At the hybrid DFT (HSE06) level, TiHf2 [Cmmm] (remark: without LO-TO splitting) shows a highest Γ-point phonon frequency of 198 cm-1. According to PET-OMat-S (machine-learned potential), tetragonal iron disilicide (-1.6% biaxial strain parallel to (001)) has a softest optical mode frequency at q = 0 (negative if unstable) of 218.5 cm-1.